Simulation summary

| Formula | Space group | Case | Theory | Remark | Result |
|---|---|---|---|---|---|
| K atom dissolved interstitially in amorphous Ni60Nb40 | - | relaxed from the largest voids, mean over sites | RPBE on r²SCAN geometries | not checked against measurements; a learned potential made the glass | dissolution energy relative to bulk K 5.01 eV; saddle-point solution energy of the lowest-barrier hop vs. bulk K 6.53 eV |
| fluorinated bixbyite Y2O3(111), with 3.1 bridging F per nm² | - | 1.94 nm² cell | HSE06//r²SCAN+rVV10 | - | valence band maximum of the slab's upper half relative to vacuum -6.72 eV; LUMO level of the upper half of the slab relative to vacuum -1.59 eV |
| Al(CH3CH(CH2)CH3)3 adsorbed on Al/Sc-terminated Al3Sc(111) precovered with 2.0 acac per nm² | - | 2.03 nm² cell, acac: acetylacetonate | rev-vdW-DF2 | - | net Bader charge of the adsorbate -0.39 e; ΔΦ_ads 0.16 eV; highest adsorbate normal-mode frequency (harmonic approximation) 3013 cm-1 |
| amorphous Al2O3/amorphous InGaZnO4 heterostructure | - | O atom (bonded to 3 Al at 1.72 to 1.93 Å; 2.9 Å from the defect's centre; 2.9 Å into the amorphous Al2O3 from the interface) at an O vacancy with 2 N in place of 2 O beside it (charge +3; spin moment 1 μB; 0.5 Å into the amorphous Al2O3 from the interface) in a stack | DFT-HSE06 | one small model of the interface; includes a wider rearrangement of the stack; an unsure alignment; atoms move off their sites | net charge on O from ground-state IAO population analysis -0.89 e |
| charge-compensated La/Ti co-doped polar orthorhombic Hf0.5Zr0.5O2 (Pca2_1) with La on 12.5% and Ti on 6.25% of cation sites and vacancies on 3.12% of O sites | - | stress-free, one quasi-random Hf13Zr13La4Ti2O62 cell, single domain, axis 1 the long one and 3 along the polarization as counted from fluorite | DFT-HSE06 | not checked against measurements | d31 -1.7 pm/V; d32 -0.9 pm/V; d15 1.4 pm/V; d24 10.8 pm/V |
| clean Pt(111) | - | F atom (bonded to Pt of the surface; F-surface Pt 2.03 Å) of reacted ClF3 (split into ClF (on Pt) and 2 × F (on Pt)), coverage 0.94 per nm² | r²SCAN on r²SCAN+rVV10 geometries | other products may be lower | Bader charge on F in the ground state -0.55 e; final-state Bader charge of F, including the core-hole charge -0.01 e; adsorbate's uptake of Bader electrons in response to core ionisation (overstates the charge transfer) 0.54 |
| SiF3CH3 adsorbed on Si/Ti-terminated C54-TiSi2(131) (axes a < b < c) | - | - | detailed balance with unit sticking on rev-vdW-DF2 | this method missed its lab check on binding energies | log10 of the desorption rate constant in s⁻¹ at 200 °C 8.3; log10 of the desorption rate constant in s⁻¹ at 300 °C 9.5; log10 of the desorption rate constant in s⁻¹ at 400 °C 10.4 |
| transition state in the aqueous cleavage of the Ge-Si bond of Ge(SiH3)(OH)2-SiH3 (a cluster model of SiGe) by HF | - | 1 further explicit water, etchant at 1 mol/L, direct path with no adduct; at this point: Ge-F forms, Ge-Si breaks and H transfer | ωB97M-V/SMD//B3LYP-D4 | - | Ge-Si Wiberg bond order (bond to the leaving group) 0.36; net atomic charge of the germanium centre from intrinsic atomic orbitals 1.12 e; IAO charge on the leaving Si 0.52 e; WBI of the forming Ge–F bond 0.09 |
| BiSbTe3 | No. 10 | Si-on-Te substitution, an ordered alloy, on the 2n site with 1 Sb + 2 Bi neighbours at a mean 3.04 Å, in the growth that favours it most, with chemical potentials relative to the elements of -0.1 eV for Si and -0.22 eV for Te | r²SCAN+rVV10 with HSE06 band edges | an unsure finite-size correction; not checked against measurements | formation energy at the VBM for charge state 0 2.13 eV; formation energy at the VBM for charge state -2 2.47 eV; formation energy with the Fermi level at midgap 1.86 eV |
| amorphous oxide of In and Ga in the atomic ratio 1:5 | - | O atom (neighbours Ga at 1.79 Å (which has 4 O), Ga at 1.93 Å (5 O), In at 2.17 Å (6 O)), defect-free, quenched sample 3, rearranged to a lower form, 1 eV broadening, energy scale calibrated to ZnO's measured peak | LAK with a full core hole on r²SCAN geometries | such values missed their lab check; a learned potential made the glass | O K-edge onset energy (σ = 0.25 Mb) 532.36 eV; center of gravity of the O K-edge absorption from 528 to 548 eV 538.75 eV; O K-edge XAS peak position (1st of 3 peaks) 534.1 eV; O K-edge absorption peak energy (2nd of 3 peaks) 537.9 eV; O K-edge XANES peak position (peak 3 of 3) 541.3 eV |
| oxidative addition reaction Co(CH2CHCH2)(CO)2 + HI → CoH(CH2CHCH2)I(CO)2 in the gas phase | - | - | ωB97X-D3(BJ) | - | entropy of the singlet transition state for step 2 of 2 relative to the separated reactants at 298 K and 1 bar -156.6 J/(mol K); zero-point part of the activation enthalpy with respect to the separated reactants in step 2 of the 2-step singlet mechanism 7.2 kJ/mol |
| magnesium- and silicon-codoped wurtzite GaN, with 8.33% and 8.33% of cation sites occupied, respectively | - | (0001) film at +2% biaxial strain, one quasi-random Ga40Mg4Si4N48 cell, single domain | DFT-PBEsol | not checked against measurements | C11 297 GPa; C12 96 GPa; C13 86 GPa; C33 320 GPa; C44 92 GPa |
| amorphous-phase Ga2O3 | - | O atom (bonded to 3 Ga at 1.84 to 2.20 Å), defect-free, quenched sample 5 | HSE06 on r²SCAN geometries | such values missed their lab check; a learned potential made the glass | ¹⁷O quadrupole coupling constant (C_Q) 4.77 MHz |
| amorphous In-Ga-Zn-O (In:Ga:Zn = 2:3:1) | - | O atom (neighbours Ga at 1.84 Å (which has 4 O), Ga at 2.06 Å (5 O), In at 2.38 Å (6 O), In at 2.45 Å (6 O); 2.3 Å from the defect) at an O vacancy with one H 5.5 Å away (charge +1; as H on metal; the missing O was bonded to 1 In and 2 Ga; the metals nearest to the vacant site are Ga at 1.8 Å, Ga at 2.1 Å, In at 2.3 Å, Ga at 2.8 Å and Ga at 3.3 Å) | DFT-r2SCAN | not checked against measurements; a learned potential made the glass; without the cell's charged background, about 0.2 eV higher per unit of positive charge; with the core hole its sign may differ | initial-state oxygen 1s core-electron binding energy minus its mean value in the film without defects 0.14 eV; initial-state oxygen 1s core-electron binding energy minus that of the same atom without the defect 0.59 eV |
| 4H-SiC | - | O–Ge defect pair (O_C–Ge_Si), 4H polytype, charge +1, spin 1/2, on the hexagonal site of C and the quasi-cubic site of Si, about Cs symmetry, nucleus: Si with 4 C at 1.87 to 1.89 Å, 2.96 Å from the atom with the most spin, mean of 2 alike | DFT-HSE06 | the isotropic part lacks core polarization | eigenvalue of A(²⁹Si) closest to zero -31.2 MHz; ²⁹Si principal hyperfine coupling constant (intermediate in magnitude) -32.1 MHz; largest-magnitude principal component of A(²⁹Si) -37.2 MHz |
| otherwise H-saturated Ge(110) | - | reaction Si2H5* + H* → SiH2* + SiH4(g) (elimination from an adsorbed fragment; the group's SiH3 leaves with the other site's H) at two bonded surface atoms (Ge-Si2H5 and Ge-H), 1.36 nm² cell | r²SCAN+rVV10 | not checked against measurements; other bonds change too | reverse barrier height with respect to the products in their adsorbed state 0.70 eV |
| polar orthorhombic HfO2 | No. 29 | Fe-on-Hf substitution | DFT-r2SCAN | this charge state isn't settled | net atomic charge of Fe from Bader analysis, defect charge state +3 1.90 e; net atomic charge of Fe from Bader analysis, defect charge state +1 1.96 e; net atomic charge of Fe from Bader analysis, defect charge state 0 1.91 e; net atomic charge of Fe from Bader analysis, defect charge state -1 1.88 e; net atomic charge of Fe from Bader analysis, defect charge state -2 1.47 e; net atomic charge of Fe from Bader analysis, defect charge state -3 1.01 e |
| amorphous oxide of Ga and Zn in the atomic ratio 1:2 | - | O atom (bonded to 1 Ga and 2 Zn; 2.77 Å from the defect) at an O vacancy with one H 4.0 Å away (charge -1; as H on metal; the missing O was bonded to 1 Ga and 2 Zn; the metals nearest to the vacant site are Zn at 1.4 Å, Zn at 1.7 Å, Ga at 2.1 Å, Ga at 3.1 Å and Zn at 3.2 Å) | LAK on r²SCAN geometries | such values missed their lab check; a learned potential made the glass; metals trap two of the electrons, and in HSE06 such forms are almost never as stable as charge +1 | ¹⁷O quadrupole coupling constant (C_Q) -2.80 MHz |
| beta-Si3N4 | - | Hf–Ge defect pair (Hf_Si–Ge_Si), net spin 1 μB at charge -1 and 0 μB at charge -2, in a metastable form at charge -2 | HISS | one charge is never the lowest (negative U); such values missed their lab check | emission bandwidth at 0 K for hole capture by a center of charge -2 0.79 eV |
| dissociation of adsorbed SiH2I2 into adsorbed SiHI2 and adsorbed H on the Si-terminated (011) surface of PtSi (b < a < c setting) precovered with 6.3 Cl per nm² | - | 1.58 nm² cell | harmonic transition-state theory on rev-vdW-DF2 | this method missed its lab check on clean surfaces' barriers; the surface itself rearranges | log10(k_f/s⁻¹) at 200 °C -0.8; log10(k_f/s⁻¹) at 300 °C 1.4; log10(k_f/s⁻¹) at 400 °C 2.9; log10 of the reverse rate constant in s⁻¹ at 300 °C, per site at unit coverages 4.4; log10 of the reactive sticking coefficient at 300 °C, neglecting site blocking by the layer -13.2 |
| clean (110) surface of GaAs strained in-plane by −3.0% | - | reaction PH3(g) → PH2* + H* (dissociative adsorption; PH2 goes to the Ga atom and H to the As atom) at two bonded surface atoms (bare Ga and bare As), 1.27 nm² cell | r²SCAN+rVV10 | - | Bader charge on the reacting As atom in the transition state -0.61 e; Bader charge on the reacting Ga atom in the transition state 0.76 e; Bader charge on the reacting P atom in the transition state 0.81 e; Bader charge on the reacting H atom in the transition state 0.02 e |
| α-cristobalite SiO2(101) with 4.9 single silanols per nm² | - | band of the torsion of OH bonded to Hf (one mode per cell) at the reacting site after the step O-Hf(NEtMe)(OH)2* + H2O → O-Hf(OH)3* + HNEtMe (earlier: Hf(NEtMe)4 binds at O-H and loses NEtMe as HNEtMe, then H2O replaces the grafted group's NEtMe with OH, releasing HNEtMe (twice)), 1.6 nm² cell | DFT-PBEsol | such values missed their lab check in r2SCAN+rVV10; the product may have lower forms; less sure, as it couples to atoms that were held | harmonic frequency 439 cm-1 |
| COS on the fully Si–H terminated Si(111) surface | - | coverage 0.87 per nm², intact | r²SCAN+rVV10 | not checked against measurements | E_ads (negative for stable adsorption) -0.16 eV |
| amorphous In-Ga-Zn-O (In:Ga:Zn = 3:2:1) | - | O atom (bonded to 3 In and 1 Zn; 2.90 Å from the defect) at an O vacancy holding one H (charge +1; as H on metal; the missing O was bonded to 2 In, 1 Ga and 1 Zn; nearest metals Ga at 1.9 Å, Zn at 2.1 Å, In at 2.3 Å, In at 2.7 Å and In at 3.2 Å) | HSE06 on r²SCAN geometries | such values missed their lab check; a learned potential made the glass; the sign means little, as η is near 1 | ¹⁷O quadrupole coupling constant (C_Q) -2.21 MHz |
| amorphous SiOₓ with x = 1.5 (modelled as Si44O66) | - | one Ar atom, at one cell's lowest site, centred 3.1 Å from the nearest atom of the undisturbed glass, closest contact Ar to O 3.13 Å | r²SCAN on r²SCAN+rVV10 geometries | not checked against measurements; the glass is a bond-switching model | energy of solution from the gas phase (negative if energetically favourable) -0.05 eV |
| amorphous oxide of In and Zn in the atomic ratio 1:1 | - | O atom (bonded to 1 In and 3 Zn; 3.14 Å from the defect) at an O vacancy with one H 2.3 Å away (charge -1; as H on metal; the missing O was bonded to 1 In and 3 Zn; the metals nearest to the vacant site are In at 1.9 Å, Zn at 2.0 Å, Zn at 2.2 Å, Zn at 2.2 Å and In at 3.0 Å) | DFT-r2SCAN | not checked against measurements; a learned potential made the glass; it may ionize in a larger cell; metals trap two of the electrons, and in HSE06 such forms are almost never as stable as charge +1; without the cell's charged background, about 0.2 eV higher per unit of positive charge; with the core hole its sign may differ | initial-state oxygen 1s core-electron binding energy minus its mean value in the film without defects -0.06 eV; initial-state oxygen 1s core-electron binding energy minus that of the same atom without the defect 0.12 eV |
| A-La2O3 | - | O–Al defect pair (O_i–Al_La), charge +1, spin 1/2, about C1 symmetry, nucleus: O with 1 O at 1.34 Å and 5 La at 2.69 to 3.00 Å, 1.34 Å from the atom with the most spin | DFT-HSE06 | - | p-orbital spin population in the atom's PAW sphere 0.240 electrons |
| reaction Co(EtCp)2(g) + 14 HCOOH(g) → Co(s) + 28 CO(g) + 23 H2(g) | - | - | r²SCAN+rVV10//rev-vdW-DF2 | this method missed its lab check, putting depositions too far uphill | electronic contribution to the reaction energy 38.12 eV; ΔG_rxn (200 °C, each gas at 1 bar) 8.34 eV; ΔG_rxn (300 °C, each gas at 1 bar) 3.38 eV; ΔG_rxn (400 °C, each gas at 1 bar) -1.61 eV |
| transition state of the gas-phase abstraction Rh(C2H4)2(acac) + NH2 → Rh(CH3C(O)CHC(CH2)O)(C2H4)2 + NH3 | - | doublet path; acac: acetylacetonate | ωB97X-D3(BJ) | - | C-H distance (breaking bond) 1.29 angstrom; order of the breaking carbon-hydrogen bond from Mayer analysis 0.59; r_N–H (forming bond) 1.31 angstrom; Mayer bond order of the forming N-H bond 0.48 |
| monolayer TaOBrI in the NbOI2 structure with alternating Br and I bridges and metal–metal dimers across the Br bridges | - | relaxed from a polar start | r²SCAN+rVV10 | not checked against measurements; it has no polar well | unit-cell length along the metal–oxygen chain direction 3.853 angstrom; lattice parameter along the halogen-bridged axis 7.247 angstrom; thickness t between the top and bottom planes of atoms 4.24 angstrom; metal dimerization d_long − d_short across the halogen bridges 1.318 angstrom |
| amorphous In-Ga-Zn-O (In:Ga:Zn = 1:1:2) | - | Zn atom (bonded to 4 O; 2.25 Å from the defect) at an O vacancy holding two H (charge +2; as one H on metal and a hydroxyl; the missing O was bonded to 2 In and 2 Zn; nearest metals Zn at 1.9 Å, In at 2.2 Å, In at 2.5 Å, Zn at 2.6 Å and Ga at 3.3 Å) | LAK on r²SCAN geometries | such values missed their lab check; a learned potential made the glass | ⁶⁷Zn quadrupolar coupling constant C_Q 22.1 MHz |
| RhSi | Pnma | dissolved Al, rich limits set by the pure elements or spontaneous vacancies, ignoring other compounds | DFT-r2SCAN | this method missed its lab check | equilibrium E_a for Si-vacancy-assisted diffusion from the ground-state site, Rh-rich 2.22 eV; equilibrium E_a for Si-vacancy-assisted diffusion from the ground-state site, Si-rich 4.03 eV |